Simulation summary

We ran r2SCAN on a neutral N vacancy in SrRh2B2N (I4/mmm) (30-atom cell) and found that its density of states within about 0.4 eV of the Fermi energy is 0.208 states/eV per atom. We ran r2SCAN on Ti5Ni7 (P-3m1, trigonal) and found that its density of states within about 0.4 eV of the Fermi energy is 1.178 states/eV per atom. We ran LDA on the point defect Na_{Ge} in Sc5Ge3 (P63/mcm, hexagonal) (1 in 12) and found that its density of states within about 0.4 eV of the Fermi energy is 0.836 states/eV per atom. We ran HSE06 on La4PoTe3 (Pm-3m, cubic) and found that its density of states within about 0.4 eV of the Fermi energy is 0.558 states/eV per atom. When the point defect C_{N} (site 1 of 4) in GaAl2N2P (P3m1, trigonal) (25% C) is calculated with r2SCAN, the density of states within about 0.4 eV of the Fermi energy is 0.136 states/eV per atom. When a vanadium substitutional on Ta in TaWGe (P31m, trigonal) (1 in 9) is calculated with r2SCAN+SOC, the density of states within about 0.4 eV of the Fermi energy is 0.398 states/eV per atom. We ran AM05 on Zr5Se4 (I4/m, tetragonal) and found that its density of states within about 0.4 eV of the Fermi energy is 0.658 states/eV per atom. When the point defect Cl_{N} (next to 5 Ti and 1 V) in Ti5VC3N3 (Pm, monoclinic) (1 in 6) is calculated with LDA, the density of states within about 0.4 eV of the Fermi energy is 0.367 states/eV per atom. We ran r2SCAN on the point defect Ni_{Cu}^0 in Co2NiCuAl4 (P4/mmm, tetragonal) (32-atom cell) and found that its density of states within about 0.4 eV of the Fermi energy is 0.326 states/eV per atom, its near-E_F spin polarization is -5.50 %, its total spin moment per cell is 7.748 μB and its largest local magnetic moment (spin contribution) is 0.972 μB. We ran r2SCAN on the point defect Vac_{S}^0 in PdPS (P213, cubic) (24-atom cell) and found that its density of states within about 0.4 eV of the Fermi energy is 0.430 states/eV per atom. When Al3B4N6As (R3m, rhombohedral) is calculated with MS0, the density of states within about 0.4 eV of the Fermi energy is 0.051 states/eV per atom. We ran optPBE-vdW on Ti6MoCu (I4/mmm) and found that its density of states within about 0.4 eV of the Fermi energy is 1.279 states/eV per atom.